DFT results

yttrium cadmium selenide Y₂CdSe₄ (Cmc2₁), (023) surface plane; r2SCAN+rVV10 (remark: may be polar); surface energy per unit area: 0.72 J/m2
bixbyite In₂O₃(111) surface; r2SCAN meta-GGA; surface energy per unit area: 1.01 J/m2
L21 Co₂TaAl(111) surface; r2SCAN meta-GGA; surface energy per unit area: 3.11 J/m2
strontium calcium nitride SrCa₂N₂ (Pbcn), (001) surface plane; r2SCAN+U; surface energy per unit area: 0.75 J/m2